When Pt5Ni3 (space group #35) (+1% biaxial strain in the (100) plane) is calculated with DFT (LDA), the N(E) within ~0.2 eV of E_F is 1.832 states/eV per atom, the degree of spin polarisation around E_F is -42.91 % and the maximum local spin moment is 0.745 μ_B.